First-principles data

Formula  Symmetry  System  Method  Remark  E_surf [J/m2]
MgHf₅N₆  C2/m  (131)-oriented surface  r2SCAN  -  1.65
MgSn4Te5  I4/m  (112) surface  r2SCAN+rVV10  -  0.36
AuSi₂P₃  Cc  (010)-oriented surface  r2SCAN+rVV10  -  0.85
Rb₂BrCl₅  Pmn2₁  (110)-oriented surface  r2SCAN+rVV10  -  0.23
Sc₂RhIr  P4/mmm  (211)-oriented surface  PBEsol  -  2.13
TlLaS₂  R-3m  (0001)-oriented surface  r2SCAN+rVV10  may be polar  0.86
ZrTl₃  I4/mmm  (114)-oriented surface  r2SCAN+rVV10  -  0.78
Ge₃Si  I-42d  (100)-oriented surface  r2SCAN  -  1.23